Simulation summary

1. orthorhombic MnFe₂Sn₃ (space group #65), (0 0 1) facet: the study of adsorption in BEEF-vdW (on RPBE's structures) spread of the adsorption energy of COOH over BEEF-vdW's ensemble 0.20 eV, spread of the adsorption energy of COOH less that of HCOO over BEEF-vdW's ensemble 0.25 eV, spread of the adsorption energy of HCOO over BEEF-vdW's ensemble 0.28 eV
2. chalcopyrite CuInSe₂: r²SCAN+rVV10 share of the equilibrium shape on {001} 0.1 %
3. hexagonal CaGa₅ (space group #191), (213̄2) facet: r²SCAN+rVV10 surface energy 0.6 J/m²
4. tetragonal KNaPrNbO₅ (space group #129), start: r²SCAN: G₀W₀@r²SCAN (remark: 4f levels left out) least direct gap by G0W0 from r2SCAN 5.50 eV, excess of the least direct gap over the band gap by G0W0 from r2SCAN 0.00 eV
5. orthorhombic NbCoGe (space group #62): PBEsol net magnetic moment 0.0 μB per atom
6. Al4SbAs3 (space group P-43m): G0W0 with spin-orbit coupling calculated band gap 1.6 eV
7. hexagonal Hf₄SnC₃ (space group #194), (101̄0) facet: r²SCAN+rVV10 surface energy 2.4 J/m²
8. GeAs4Te7 (space group P-3m1), (10-12) surface: r²SCAN+D4 surface energy 0.3 J/m²